DFT results

When an In atom (bonded to 5 O and 1 H; to 6 O without the defect; 1.96 Å from the defect) at an O vacancy holding one H (charge +1; as H on metal; the missing O was bonded to 2 Ga and 1 Zn; nearest metals Ga at 1.8 Å, Ga at 2.0 Å, Zn at 2.7 Å, Zn at 2.9 Å and Zn at 3.2 Å) in amorphous InGaZnO$_4$ generated with a cooling rate of 3 K/ps is calculated with r2SCAN meta-GGA (remark: such values missed their lab check, which had only other elements; a learned potential made the glass), the nuclear quadrupole interaction constant C_Q(¹¹⁵In) is -153 MHz and the electric field gradient asymmetry parameter is 0.58.